Calculated properties

reaction N$_{2}$H$_{4}$* + I* → NH$_{2}$NH* + HI* on the Mo(110) surface by r2SCAN+rVV10//rev-vdW-DF2 (remark: the same calculation in rev-vdW-DF2 missed its lab check) => E$_{act}$ vs. separately adsorbed reactants 2.23 eV
the reaction RhCl(CO)2* + AlH2* → Rh(CO)2* + AlH2Cl* on Rh(111) by optB88-vdW//rev-vdW-DF2 (remark: the same calculation in rev-vdW-DF2 missed its lab check; a bond is so stretched that an adsorbate may be little more than its pieces; the barrier may be far too high, as the path may not begin at the reactant's lowest pose; only an estimate, as no saddle converged; further bonds break past the saddle) => E$_{act}$ vs. separately adsorbed reactants 0.53 eV
the reaction Al(CH3)3* + RuCl4* → Al(CH3)3Cl* + RuCl3* on Ru(0001) by r2SCAN+rVV10//rev-vdW-DF2 (remark: the same calculation in rev-vdW-DF2 missed its lab check; only an estimate, as no saddle converged) => E$_{act}$ vs. separately adsorbed reactants 0.19 eV
the reaction hfac* + HCOOH* → Hhfac* + HCOO* on Ir(211), Hhfac: hexafluoroacetylacetone (enol), hfac: hexafluoroacetylacetonate by rev-vdW-DF2 (remark: this method missed its lab check) => E$_{act}$ vs. separately adsorbed reactants 0.41 eV
surface reaction C5H5* + O* → cyclo[CCHCHCHCH]* + OH* over W(110) by RPBE//rev-vdW-DF2 => E$_{act}$ vs. separately adsorbed reactants 1.51 eV